Computed values

We ran r2SCAN on NbCoCuGa (F-43m) and found that its distance to the next valence band of its spin is 0.49 eV.

When rhombohedral Mo₆LuS₈ (#148) is calculated with r2SCAN, the unscreened plasma energy of free electrons is 1.50 eV, the least unscreened plasma energy over polarisations is 0.99 eV, the lowest plasmon is 21.90 eV, the sunlight absorbed by an opaque piece is 60 %, the daylight through a 10 nm film is 24 % and the width of hyperbolic range is 0.00 eV.

We ran r2SCAN on Cs4YAc3O8 (R-3m) and found that its electron density of states mass is 0.91 m_e, its effective density of conduction states at 300 K is 2.2e+19 per cm³, its distance to the next conduction band is 0.00 eV, its hole mass is 1.4 m_e, its hole density of states mass is 2.3 m_e and its effective density of valence states at 300 K is 8.6e+19 per cm³.

When rhombohedral FeTa (#166) is calculated with r2SCAN, the electrons per atom (filled shells, Ta 5d) is 4.1, the band centre from the Fermi level (filled shells, Ta 5d) is -2.32 eV, the electrons per atom (filled shells, Fe 3d) is 6.7 and the band centre from the Fermi level (filled shells, Fe 3d) is -2.60 eV.

When rhombohedral K₇TaS₆O₂₄ (#148) is calculated with r2SCAN, the elastic constant (C15) is 6.1 GPa.

We ran r2SCAN on tetragonal ZnCoTa₄ (#124) and found that its nearest neighbours (Co–Co) is 2.49 Å, its nearest neighbours (Zn–Zn) is 2.49 Å and its nearest neighbours (Ta–Co) is 2.57 Å.

When AgOsF6 (R-3) is calculated with r2SCAN, the net moment is 0.0 μB/atom.

We ran r2SCAN+rVV10 on TlV3O6(SeO3)2 (P63) and found that its field gradient Vzz (Tl) is 3.19 ×10²¹ V/m², its field gradient's asymmetry (Tl) is 0.00, its field gradient Vzz (V) is -5.70 ×10²¹ V/m², its field gradient's asymmetry (V) is 0.71, its quadrupole coupling size (V) is 7.16 MHz and its highest NQR line (V) is 1.45 MHz.

When Nd5V2O12 (P-1) is calculated with r2SCAN+U, the energy of formation is -3.4 eV/atom.

We ran r2SCAN on cubic Fe₄NbMg (#216) and found that its reflectance (450 nm) is 54 %, its reflectance (550 nm) is 59 %, its reflectance (633 nm) is 56 % and its reflectance (650 nm) is 55 %.

When tetragonal PdCo₂Zr₅ (#140) is calculated with r2SCAN, the mean Bader basin volume (Zr) is 16.3 Å³, the mean Bader basin volume (Co) is 20.3 Å³ and the mean Bader basin volume (Pd) is 26.6 Å³.

We ran r2SCAN+rVV10 on monoclinic Bi₃Y₆Sb₂Se (#12) and found that its electrons per atom (filled shells, Y 4d) is 2.0, its electrons per atom (filled shells, Bi 6s) is 1.6, its band centre from the Fermi level (filled shells, Bi 6s) is -11.21 eV, its electrons per atom (filled shells, Bi 6p) is 3.9, its band centre from the Fermi level (filled shells, Bi 6p) is -2.63 eV and its electrons per atom (filled shells, Sb 5s) is 1.5.

We ran r2SCAN+rVV10 on PbPtH2F8 (C2/m) and found that its electron mass (along c) is 1.1 m_e, its electron mass (along b) is 1.5 m_e and its electron mass (normal to the bc plane) is 12 m_e.

We ran r2SCAN on tetragonal VNb₂TaN (#123) and found that its absorption of a small sphere in water (400 to 700 nm) is 12 μm²/μm³ and its absorption of a small sphere in water (700 to 1350 nm) is 4.1 μm²/μm³.

When triclinic Bi₄O₅F₂ (#2) is calculated with r2SCAN, the electron density of states mass is 1.6 m_e, the effective density of conduction states at 300 K is 5.1e+19 per cm³, the distance to the next conduction band is 0.32 eV, the hole mass is 1.1 m_e, the hole density of states mass is 1.8 m_e and the effective density of valence states at 300 K is 6.3e+19 per cm³.

We ran r2SCAN on tetragonal AgTi₂ZrC (#123) and found that its wavelength (dip in reflectance) is 740 nm and its reflectance (dip in reflectance) is 47 %.

We ran r2SCAN+rVV10 on hexagonal CuSr (#194) and found that its permittivity at 633 nm (ε1) is -9.7 and its permittivity at 633 nm (ε2) is 6.9.

When tetragonal Zn₅Ca₂Ge₃ (#115) is calculated with r2SCAN, the interband ε2 (0.5 eV) is 66, the interband ε2 (0.75 eV) is 32, the interband ε2 (1 eV) is 22, the interband ε2 (1.25 eV) is 29, the interband ε2 (1.5 eV) is 32 and the interband ε2 (2 eV) is 27.

We ran r2SCAN on monoclinic Pt₈Pd₂Mn (#12) and found that its elastic constant (C44) is 95.3 GPa, its elastic constant (C55) is 59.9 GPa, its elastic constant (C66) is 93.2 GPa, its elastic constant (C15) is -5.3 GPa, its elastic constant (C25) is -2.4 GPa and its elastic constant (C35) is 7.3 GPa.

When tetragonal AuRbO (#139) is calculated with r2SCAN, the mean Bader charge (Rb) is 0.83 e, the mean Bader charge (Au) is 0.22 e and the mean Bader charge (O) is -1.05 e.

When orthorhombic Au₇Pd₅Ca (#44) is calculated with r2SCAN, the states at the Fermi level per eV per atom of its element (Ca 3d) is 0.12, the states at the Fermi level per eV per atom of its element (Pd 4d) is 0.57 and the states at the Fermi level per eV per atom of its element (Au 5d) is 0.11.

We ran r2SCAN on FER-type zeolite SiO₂ (#71) and found that its electrons per atom (filled shells, Si 3p) is 0.9, its band centre from the valence band top (filled shells, Si 3p) is -4.62 eV, its electrons per atom (filled shells, O 2p) is 5.2 and its band centre from the valence band top (filled shells, O 2p) is -2.73 eV.

We ran HSE06 on Nb15MoO41 (C2) and found that its sizes of the largest moments within atomic spheres (O) is 0.17 μB.

When rhombohedral RhPdTe₆ (#148) is calculated with r2SCAN+rVV10, the field gradient Vzz (Te) is -18.0 ×10²¹ V/m² and the field gradient's asymmetry (Te) is 0.59.